Computed values

Q: What does DFT-r2SCAN give for MoAlO2 (R-3m, No. 166) (pressure: 4 GPa)?
A: The volume is 10.8 A^3/atom.

Q: What does mBEEF give for Ta4ZnTlC2 (P-6m2, No. 187) (remark: doubtful: it includes the strain energy of another functional's geometry)?
A: The enthalpy of formation is -0.31 eV atom⁻¹.

Task: estimate the DFT-PBEsol result for URuSn5 (P4/mmm, No. 123) (remark: without LO-TO splitting).
Answer: top zone-centre optical mode 193 cm^-1

Task: estimate the r2SCAN+rVV10 result for GaB2N2Sb (Fmm2).
Answer: density ρ 4.851 g/cm^3, average nearest-neighbor distance 1.698 angstrom, lattice parameter a 6.210 angstrom, lattice constant b 10.57 angstrom, cell parameter along the c axis 5.028 angstrom and ⟨dNN⟩ (Sb site, 3-fold coordination) 2.406 angstrom